Calculated properties

Within HSE06, monoclinic Cu3Ni2 [C2/m, No. 12] (on the lattice of Mo3Ni2) (remark: without LO-TO splitting) is found to have a top optical phonon of 184 cm⁻¹.
Within optB86b-vdW, tetragonal YScIn2N4 [P4/mmm, No. 123] (remark: without LO-TO splitting) is found to have a top optical phonon of 493 cm⁻¹.
Within Stillinger-Weber (force field), trigonal ordered Zn0.5Hg0.5Se0.5Te0.5 [P3m1, No. 156] (+1.5% biaxial strain in the (001) plane) (remark: without LO-TO splitting) is found to have a top optical phonon of 300 cm⁻¹.
tetragonal CuTa2Sb3 [P-4m2, No. 115] was studied in r²SCAN (remark: without LO-TO splitting), where its top optical phonon equals 197 cm⁻¹.
orthorhombic Sn3Si2Ge [Imm2, No. 44] was studied in GFN1-xTB (tight binding) (remark: without LO-TO splitting), where its top optical phonon equals 394 cm⁻¹.
Within PET-OMAD-S (machine-learned potential), hexagonal V3MoN4 [P-6m2, No. 187] (remark: without LO-TO splitting) is found to have a top optical phonon of 675 cm⁻¹.
Within rVV10, orthorhombic ordered LuSBr0.5I0.5 [Pmm2, No. 25] (remark: without LO-TO splitting) is found to have a top optical phonon of 315 cm⁻¹.
Within PET-MAD-S 1.6 (machine-learned potential), tetragonal ordered Ge0.5Si0.5S2 [I-4, No. 82] (remark: without LO-TO splitting) is found to have a top optical phonon of 512 cm⁻¹.
cubic MgHfPd2 [Fm-3m, No. 225] was studied in r²SCAN (remark: without LO-TO splitting), where its top optical phonon equals 264 cm⁻¹.
triclinic SbSeH [P-1, No. 2] was studied in r2SCAN+rVV10 (remark: without LO-TO splitting), where its top optical phonon equals 4301 cm⁻¹.
Within HSE12, tetragonal Nb4W [I4/m, No. 87] (+1.5% biaxial strain in the (001) plane) (remark: doubtful: the k-mesh, or the interpolation on it, may be too coarse; without LO-TO splitting) is found to have a top optical phonon of 226 cm⁻¹.
cubic MgPtAgIn [F-43m, No. 216] (on the lattice of MgPtCuIn) was studied in PBEsol (remark: without LO-TO splitting), where its top optical phonon equals 272 cm⁻¹.